Simulation summary

Compound  Space group  Theory  Net magnetic moment [μB per atom]
monoclinic Ba1 Ce1 Cl4  No. 15  r2SCAN+U  0.00